With ωB97M-V/SMD//B3LYP-D4, we obtain for the first transition state in the aqueous cleavage of the Zn-S bond of Zn(OH)(H2O)2-SH (a cluster model of ZnS) by HCl (3 further explicit waters, etchant at 1 mol/L, its parts already together, a path on which the metal first binds the new group; at this point: Zn-Cl forms) a Zn-S WBO (bond to leaving group) of 0.40, an IAO charge on the central Zn atom of 1.46 e, an IAO-derived partial atomic charge on the S being displaced of -0.82 e and a Wiberg bond order of the Zn–Cl bond being formed of 0.05.